Computed values

When the (10-1) surface of Fe4Al3Si (P-1) is calculated with r2SCAN, the surface energy is 1.6 J/m2. We ran r2SCAN on the (11-20) facet of SrSc2O (R-3m) and found that its surface energy is 0.5 J/m2.